DFT results

Calculations on CdInAlSe4 (I-4) with r²SCAN+rVV10 yield a net spin moment of 0.0 μB/atom.

With r²SCAN+rVV10, we obtain for CaAl2O4 (P21) a net spin moment of 0.0 μB/atom.

With r2SCAN, we obtain for Li4Ta3TeO12 (P1) a net spin moment of 0.0 μB/atom.

With r2SCAN, we obtain for B2 TiRu (Pm-3m) a net spin moment of 0.0 μB/atom.

With r2SCAN, we obtain for HgZnSeS (R3m) a net spin moment of 0.0 μB/atom.

With PBEsol, we obtain for 1T-TiSe2 a net spin moment of 0.0 μB/atom.

With r2SCAN, we obtain for KCdSb (P4/nmm) a net spin moment of 0.0 μB/atom.

Calculations on HgZn3Te4 (P-43m) with r²SCAN+rVV10 yield a net spin moment of 0.0 μB/atom.

Calculations on MgCr2V2S8 (Imm2) with r2SCAN yield a net spin moment of 0.0 μB/atom.

Calculations on CuMg2GaSe4 (I-42m) with r²SCAN+rVV10 yield a net spin moment of 0.0 μB/atom.

With r2SCAN, we obtain for ErBiO3 (R3c) (remark: 4f moments left out) a net spin moment of 0.0 μB/atom.

With r2SCAN, we obtain for Cu3Si2 (R-3m) a net spin moment of 0.0 μB/atom.

Calculations on cubic Hf3N4 (I-43d) with r2SCAN yield a net spin moment of 0.0 μB/atom.

With r²SCAN+rVV10, we obtain for NaTaN2 (Fd-3m) a net spin moment of 0.0 μB/atom.

Calculations on trigonal Se (P3121) with r2SCAN yield a net spin moment of 0.0 μB/atom.

Calculations on LaNi4As2 (P42/mnm) with r2SCAN (remark: the magnetic order is undecided) yield a net spin moment of 0.1 μB/atom.

With r2SCAN, we obtain for LaPdCd (P-62m) a net spin moment of 0.0 μB/atom.

Calculations on Tl2SnAs2S6 (P-3) with r²SCAN+rVV10 yield a net spin moment of 0.0 μB/atom.

Calculations on Hf3Ni3Sb4 (I-43d) with PBEsol yield a net spin moment of 0.0 μB/atom.

Calculations on Rb2CuSb (Cmcm) with r2SCAN yield a net spin moment of 0.0 μB/atom.

Calculations on Zn2Zr3O8 (P63mc) with r²SCANh yield a net spin moment of 0.0 μB/atom.

Calculations on Sn3Sb4 (R-3m) with r²SCAN+rVV10 yield a net spin moment of 0.0 μB/atom.

Calculations on CrVO4-type TiPO4 with r2SCAN yield a net spin moment of 0.0 μB/atom.

With r2SCAN, we obtain for Ba2Rh12Sb7 (P-6) a net spin moment of 0.0 μB/atom.